DFT results

compound	space group	functional	formation energy per atom [eV per atom]
B2Al2P3Sb	R3m	mBEEF	-0.09
CaAu2In	Fm-3m, #225	RPA@r²SCAN	-0.56